{"formula": "rhombohedral RhCs3F6", "sg": "R-3, no. 148", "xc": "HSE06 hybrid DFT", "calculated min. direct gap [eV]": 4.738, "ΔE relative to C2/m [meV atom⁻¹]": 0.01}
{"formula": "lithium niobate-type TiMgO3", "case": "biaxially strained by +2% in the (0001) plane", "experimental value": "unstrained TiMgO3 (geikielite, R-3): band gap = 3.7 eV", "xc": "DD-RSH-CAM", "calculated min. direct gap [eV]": 6.765}
{"formula": "tetragonal Al2IrCoBe8", "sg": "P-4m2, no. 115", "case": "+1% uniaxial deformation along [100], cell otherwise fixed", "xc": "HSE06 hybrid DFT", "remark": "doubtful: the k-points may have missed a band edge, or a crossing of bands", "calculated min. direct gap [eV]": 0.925}
{"formula": "triclinic C10H18Br2N4S2Sn", "sg": "P-1, no. 2", "xc": "HSE06+D3(BJ)", "calculated min. direct gap [eV]": 4.548, "harmonic average of the effective mass of holes over crystal directions [m₀]": 3.252}
{"formula": "Sn3HfS3Se5", "sg": "P3m1", "case": "+2% biaxial strain in the (0001) plane, other dimensions held", "xc": "rev-vdW-DF2", "calculated min. direct gap [eV]": 0.981}
{"formula": "triclinic C7H7ClO4", "sg": "P-1, no. 2", "case": "biaxially strained by +1.5% in the (010) plane", "xc": "TASK", "calculated min. direct gap [eV]": 3.529}
{"formula": "BaSr2MgAs2O", "sg": "I4mm", "xc": "HSE06 hybrid DFT", "calculated min. direct gap [eV]": 1.735, "harmonic average of the effective mass of holes over crystal directions [m₀]": 0.397}
{"formula": "orthorhombic Mg8SeTe7", "sg": "Pmm2, no. 25", "xc": "HSE06 hybrid DFT", "calculated min. direct gap [eV]": 3.051, "harmonic average of the effective mass of holes over crystal directions [m₀]": 0.448}